DFT results

formula  space group  theory  average Bader charge of Mn [e]  average Bader charge of Fe [e]  average Bader charge of Ta [e]  average Bader charge of O [e]
Mn2FeTa6O18  C2/m  r2SCAN+U  1.60  1.54  3.06  -1.28